DFT results

At the r2SCAN+rVV10 with HSE06 band edges level, a substitutional C impurity at the Sb site in Sr₃AlSb₃ in Cmce (8f site at (0, 0.21, 0.39)) shows a charge-state transition level (+/−) referenced to the VBM of 0.15 eV and a charge-state transition level (+/−) under the CBM of 0.88 eV.
According to DFT-r2SCAN, C on Ge's site next to Sb on Ge's site in diamond-cubic Ge in Fd-3m has a complex binding energy for (C_Ge–Sb_Ge)• from C_Ge× + Sb_Ge• (positive = bound) of 0.01 eV.